r2SCAN+rVV10 run on clean GaP(110), reaction H2O(g) → OH* + H* (dissociative adsorption; OH goes to the Ga atom and H to the P atom) at two bonded surface atoms (bare Ga and bare P), 1.25 nm² cell finished: saddle-point distance R(O···Ga) of the bond formed in the reaction = 1.93 Å, saddle-point distance R(H···P) of the bond formed in the reaction = 1.58 Å, saddle-point distance R(O···H) of the bond broken in the reaction = 1.49 Å, imaginary wavenumber of the transition state (lower limit) = 1063 cm-1